{"compound": "2H-barium nickelate(101̄0) slab", "method": "PET-MAD, on structures that it relaxed and DFT didn't", "remark": "on (10−10), with the saddle 0.23 eV below the gas", "H₂O dissociation barrier starting from the gas-phase molecule, with energies and relaxed structures from a machine-learned interatomic potential [eV]": 0.00}
{"compound": "In2Si2O7", "space_group": "C2/m", "system": "(110) surface", "method": "PET-MAD, on structures that it relaxed and DFT didn't", "remark": "on (110), with the saddle 0.75 eV below the gas", "H₂O dissociation barrier starting from the gas-phase molecule, with energies and relaxed structures from a machine-learned interatomic potential [eV]": 0.00}
{"compound": "antiperovskite AlTi₃N(100) slab", "method": "PET-MAD, on structures that it relaxed and DFT didn't", "remark": "on the TiAl side of (100), with the saddle 0.29 eV below the gas", "H₂O dissociation barrier starting from the gas-phase molecule, with energies and relaxed structures from a machine-learned interatomic potential [eV]": 0.00}
{"compound": "famatinite-type Cu₃SbSe₄(102) slab", "method": "PET-MAD, on structures that it relaxed and DFT didn't", "remark": "on (102), O next to Cu, H to Se", "H₂O dissociation barrier starting from the gas-phase molecule, with energies and relaxed structures from a machine-learned interatomic potential [eV]": 1.19, "MLIP activation barrier Ea for dissociation of adsorbed H₂O at MLIP-optimized geometries [eV]": 1.65, "MLIP transition-state energy for H₂O dissociation on MLIP-relaxed structures [eV]": 1.19, "H₂O dissociation final-state energy EFS (adjacent fragments, ML potential energies and geometries) [eV]": 0.99}
{"compound": "Cr₅B₆(131) slab", "space_group": "Cmmm, #65", "method": "PET-MAD, on structures that it relaxed and DFT didn't", "remark": "on (131), O next to Cr, H to B and Cr", "H₂O dissociation barrier starting from the gas-phase molecule, with energies and relaxed structures from a machine-learned interatomic potential [eV]": 0.40, "MLIP activation barrier Ea for dissociation of adsorbed H₂O at MLIP-optimized geometries [eV]": 1.18, "MLIP transition-state energy for H₂O dissociation on MLIP-relaxed structures [eV]": 0.40}
{"compound": "Co₄Nb₃B₇(113) slab", "space_group": "Cmcm, #63", "method": "PET-MAD, on structures that it relaxed and DFT didn't", "remark": "on (113), with the saddle 0.47 eV below the gas", "H₂O dissociation barrier starting from the gas-phase molecule, with energies and relaxed structures from a machine-learned interatomic potential [eV]": 0.00}
{"compound": "rocksalt titanium nitride(100) slab", "method": "PET-MAD, on structures that it relaxed and DFT didn't", "remark": "on (100), with the saddle 0.03 eV below the gas", "H₂O dissociation barrier starting from the gas-phase molecule, with energies and relaxed structures from a machine-learned interatomic potential [eV]": 0.00}
{"compound": "Co₃HfSi₂(113̄) slab", "space_group": "C2/m, #12", "method": "PET-MAD, on structures that it relaxed and DFT didn't", "remark": "on (11−3), with the saddle 0.68 eV below the gas", "H₂O dissociation barrier starting from the gas-phase molecule, with energies and relaxed structures from a machine-learned interatomic potential [eV]": 0.00}